{"compound": "ordered Cs0.5K0.5TaO3", "space_group": "Fm-3m, #225", "method": "rMS-RPBEl", "remark": "doubtful: the cell and its end members may not have kept one structure", "mixing energy relative to KTaO3 and CsTaO3 in the Pm-3m structure [meV/atom]": 12.32}